DFT results

Formula  System  Method  Remark  Result
amorphous HfO2 with 6.7 OH per nm²  reaction O-H* + HfCp(OMe)3 → O-Hf(C5H5)(OMe)2* + MeOH (HfCp(OMe)3 = (cyclopentadienyl)trimethoxohafnium) at a full inhibitor layer of (dimethylamino)trimethylsilane (bound by SiMe3(NMe2) + H* → SiC3H9* + C2H7N; 2.5 per nm²), 1.19 nm² cell, gas at 10 Pa  transition-state theory on ωB97M-V//r2SCAN+rVV10  not checked against measurements; one patch of a glass that a learned potential made; with estimated vibrations  log10 of the site-normalised net rate (s⁻¹) at 150 °C, parallel reactions not considered -7.6; log10 of the site-normalised net rate (s⁻¹) at 250 °C, parallel reactions not considered -7.5; log10 of the site-normalised net rate (s⁻¹) at 350 °C, parallel reactions not considered -7.5
bare TiN(100)  reaction [C4H9S]* + TiI4 → I* + [C4H9S]TiI3 at a full inhibitor layer of butanethiol (bound by BuSH → C4H9S* + ½ H2; 5.6 per nm²), 1.78 nm² cell, gas at 10 Pa  transition-state theory on r2SCAN+rVV10  not checked against measurements; from a constrained structure, not a true saddle; its electronic state is in doubt; the final products' energy is unknown; the reference layer relaxed to a lower form; the top may be a constrained point on the way into the layer; with estimated vibrations  log10 of the site-normalised net rate (s⁻¹) at 250 °C, parallel reactions not considered -33.5; log10 of the site-normalised net rate (s⁻¹) at 400 °C, parallel reactions not considered -26.3; log10 of the site-normalised net rate (s⁻¹) at 550 °C, parallel reactions not considered -21.8
model Ru native oxide: disordered RuO2 overlayer on Ru(0001), 3.8 OH per nm²  reaction Ru(EtCp)2 → C14H17Ru* + H* (by C-H scission; Ru(EtCp)2 = bis(ethylcyclopentadienyl)ruthenium) at a full inhibitor layer of acetylacetone (enol) (bound by Hacac + OH* → C5H7O2* + H2O; 2.5 per nm²), less one molecule per cell,, 1.57 nm² periodic slab, gas held at 10 Pa  transition-state theory on optB88-vdW//r2SCAN+rVV10  not checked against measurements; its electronic state is in doubt; one patch of a glass that a learned potential made; the product can fall back, so it assumes a further step that takes 1 s; with estimated vibrations  log10 of the site-normalised net rate (s⁻¹) at 150 °C, parallel reactions not considered -12.5; log10 of the site-normalised net rate (s⁻¹) at 250 °C, parallel reactions not considered -10.6; log10 of the site-normalised net rate (s⁻¹) at 350 °C, parallel reactions not considered -11.1
W (110), bare  reaction MoCp2H2 → C10H11Mo* + H* (by C-H scission; MoCp2H2 = bis(cyclopentadienyl)dihydridomolybdenum) at a full inhibitor layer of butanethiol (bound by BuSH → C4H9S* + ½ H2; 6.1 per nm²), less one molecule per cell,, 1.48 nm² periodic slab, gas held at 10 Pa  transition-state theory on optB88-vdW//r2SCAN+rVV10  not checked against measurements; an unconfirmed saddle; assumes that the H is carried off; the inhibitors move aside, over an unknown barrier; the reference layer relaxed to a lower form; with estimated vibrations  log10 of the site-normalised net rate (s⁻¹) at 150 °C, parallel reactions not considered -7.2; log10 of the site-normalised net rate (s⁻¹) at 250 °C, parallel reactions not considered -6.0; log10 of the site-normalised net rate (s⁻¹) at 350 °C, parallel reactions not considered -5.1